DFT results

| compound | system | functional | remark | shortest edge of the pseudocubic cell [Å] | middle edge of the pseudocubic cell [Å] | longest edge of the pseudocubic cell [Å] |
|---|---|---|---|---|---|---|
| antipolar Pbca polymorph of HfO2 co-substituted with lanthanum (3.12% of metal sites) and aluminum (3.12% of metal sites) and compensated by oxygen vacancies (1.56% of oxygen sites) | σ = 0, single SQS configuration, Hf30LaAlO63 | PBEsol | not checked against measurements | 4.991 | 5.055 | 5.214 |
| Hf0.5Zr0.5O2 + 3.12 at.% Be (cation basis), orthorhombic Pbca, antipolar, with 1.56% of O sites empty to balance the dopant charge | σ = 0, single SQS configuration, Zr16Hf15BeO63 | r²SCAN+rVV10 | not checked against measurements | 5.000 | 5.077 | 5.247 |
| Hf0.5Zr0.5O2 with the monoclinic P21/c structure and 12.5% cationic substitution by Ti | σ = 0, single SQS configuration, Hf14Zr14Ti4O64 | LDA | not checked against measurements | 5.025 | 5.126 | 5.198 |
| Al,Si-codoped t-HfO2 (P42/nmc) with 6.25% Al and 3.12% Si on the cation sublattice and 1.56% of O sites vacant for charge compensation | σ = 0, single SQS configuration, Hf29Al2SiO63 | LDA | not checked against measurements; the tetragonal cell is distorted, and is tetragonal only on average | 4.982 | 5.005 | 5.115 |